Calculated properties

Crystal; Case; Functional; Remark; Log10 of the uptake rate on TiSi2(001) over that on HfO2 (150 °C); Log10 of the uptake rate on TiSi2(001) over that on HfO2 (250 °C); Log10 of the uptake rate on TiSi2(001) over that on HfO2 (350 °C)
bare C54-TiSi2(001) versus amorphous HfO2 with 6.7 OH per nm²; initial uptake of tetrakis(dimethylamido)hafnium with no inhibitor, precursor at 10 Pa; transition-state theory on rev-vdW-DF2//r²SCAN+rVV10 (no better than guessing on published processes); "this method missed its lab check on sticking probabilities; first steps on ideal surfaces, not a film's selectivity; one patch of a glass that a learned potential made; the slab has a lower form; this approach missed its lab check on selectivity; uptake on TiSi2(001) may be too high"; 0.0; 0.0; 0.2